Calculated properties

r2SCAN meta-GGA run on K2Dy4Cu4S9 (C2/m) finished: hole eff. mass (b direction) = 0.53 m_e, hole effective mass mh* at 2° to the [10−1] axis = 2.0 m_e, hole effective mass mh* at 7° to the [101] axis = 2.7 m_e
r²SCAN+U run on trigonal CrMgNaF6 (P-31c, trigonal) finished: mh* (ab plane) = 34 m_e, effective hole mass along the crystallographic c axis = 38 m_e
r2SCAN meta-GGA run on orthorhombic Nb2SbO7F (Cmmm, orthorhombic) finished: effective hole mass along the crystallographic c axis = 1.2 m_e, hole effective mass along a = 3.6 m_e, hole eff. mass (b direction) = 7.8 m_e
r²SCAN+rVV10 run on C22H32Na2O16 (P-1) finished: hole effective mass mh* at 24° to the [110] axis = 35 m_e
r2SCAN meta-GGA run on AcRh(BO3)2 (R-3) finished: mh* (ab plane) = 2.8 m_e, effective hole mass along the crystallographic c axis = 2.9 m_e
r²SCAN+rVV10 run on monoclinic Ta2Ba3Se9 (P21/c, monoclinic) finished: hole effective mass at 3 degrees from the direction perpendicular to the bc plane = 0.78 m_e, hole eff. mass (b direction) = 1.5 m_e, effective mass of holes at 3° to the c-axis = 3.3 m_e
r²SCAN+rVV10 run on monoclinic SrAg2Rb2Cl6 (C2/m, monoclinic) finished: hole eff. mass (b direction) = 1.5 m_e, hole effective mass at 15° from the a axis = 2.2 m_e, hole effective mass mh* at 15° from the (001) normal = 14 m_e
r2SCAN meta-GGA run on Ba2LaNbO6 (P21/c) finished: effective mass of holes at 4° to the c-axis = 3.0 m_e, hole effective mass at 4 degrees from the direction perpendicular to the bc plane = 3.1 m_e, hole eff. mass (b direction) = 5.0 m_e
r²SCAN+rVV10 run on orthorhombic MnCa2Te3 (Cmcm, orthorhombic) finished: effective hole mass along the crystallographic c axis = 1.6 m_e, hole eff. mass (b direction) = 3.4 m_e, hole effective mass along a = 9.3 m_e
r²SCAN+rVV10 run on triclinic C14H10N4O6Zn (P-1, triclinic) finished: hole effective mass mh* at 13° to the [1−10] axis = 29 m_e
r²SCAN+rVV10 run on monoclinic titanium tetrabromide finished: hole effective mass mh* at 10° to the [101] axis = 3.4 m_e, hole eff. mass (b direction) = 5.5 m_e, hole effective mass mh* at 10° to the [10−1] axis = 8.8 m_e
r²SCAN+rVV10 run on monoclinic MgBr2·2H2O (C2/m, monoclinic) finished: hole effective mass mh* at 12° to the [10−1] axis = 0.80 m_e, hole effective mass mh* at 25° to the [101] axis = 1.5 m_e
r²SCAN+rVV10 run on monoclinic C23H19N3S2 (C2, monoclinic) finished: effective hole mass along the crystallographic c axis = 10 m_e, mh* normal to the bc plane = 21 m_e
r2SCAN meta-GGA run on rhombohedral ZnCsP3O9 (R3, rhombohedral) finished: mh* (ab plane) = 5.8 m_e, effective hole mass along the crystallographic c axis = 12 m_e
r2SCAN meta-GGA run on orthorhombic BaVO5SeF (Pbca, orthorhombic) finished: hole eff. mass (b direction) = 3.5 m_e, effective hole mass along the crystallographic c axis = 6.0 m_e, hole effective mass along a = 18 m_e
r2SCAN meta-GGA run on ZnSnP2O7 (P-1) finished: mh* (12° from b*) = 3.4 m_e, hole effective mass at 22 degrees from the direction perpendicular to the bc plane = 8.2 m_e, effective mass of holes at 18° to the c-axis = 23 m_e